Simulation summary

tetradymite-type Bi₂Te₂Se, two-dimensional structure, 1-layer slab
functional: PET-OMat-S+D3(BJ) (machine-learned potential)
energy of cleavage: 0.4 J/m²